First-principles data

When substitutional tungsten (W_In) with additional hydrogen near the a-HfO₂/a-In₃GaZn₂O₈ heterointerface (distance from interface 1 into the amorphous In₃GaZn₂O₈: 1.3 Å) is calculated with HISS (remark: one site in one model; shallow levels aren't counted; includes a wider rearrangement of the stack; its depth differs with its charge), the stable charge state q at EF = EV (amorphous In₃GaZn₂O₈) is 4 e and the stable charge q with the Fermi energy at the amorphous In₃GaZn₂O₈ conduction-band edge is 3 e.